Simulation summary

| Formula | Symmetry | Case | Functional | Remark | Result |
|---|---|---|---|---|---|
| vanadium pentoxide(0 0 1) surface | C2/m | - | r2SCAN | - | surface energy σ 0.13 J/m² |
| Cu2O4SiZn(1 1 0) surface | I-42d | - | r2SCAN | - | work function φ 4.82 eV |
| ClF3GePb | P213 | - | r²SCAN+rVV10 | - | bulk modulus B0 25 GPa |
| ZrRu3C | Pm-3m | (100) surface | r2SCAN | on the ZrRu side of (100), with the saddle 0.44 eV below the gas | activation barrier Ea for dissociative adsorption of N2(g) calculated with the r2SCAN functional 0.00 eV |
| Ag2TiS3 (silver titanium sulfide) | P31m | - | r²SCAN+rVV10 | - | theoretical density 5.08 g/cm³; E_hull (compound itself excluded from the hull) 41 meV per atom; cohesion energy 4.18 eV/atom |
| rutile tantalum dioxide | P42/mnm | - | r2SCAN | - | shear modulus μ 114 GPa; elastic modulus (E) 301 GPa |
| As3Se2 | R-3m | - | vdW-DF-cx | - | net magnetic moment μ 0.00 μ_B/atom |
| Ag2Bi2Ca2Ge2H2O2S7 | P21/m | - | HSE06 | - | calculated Eg 1.39 eV |
| InGaAs2 (indium gallium arsenide) | I-42d | V_In^{0} center | r²SCAN with the RPA's correction | - | In vacancy formation energy with RPA correction 3.75 eV |
| Mg2CuZn3 intermetallic | P63/mmc | (10-13)-oriented surface | r2SCAN | - | surface energy σ 1.24 J/m² |
| Ba5Ge3 (barium germanide) | I4/mcm | (0 0 1)-oriented surface | r2SCAN | - | surface energy σ 0.52 J/m² |
| potassium perruthenate | I41/a | - | r2SCAN | - | O2 release energy 0.40 eV per molecule; mass of O2 liberated in step 1 per unit mass of starting material 4.6 % |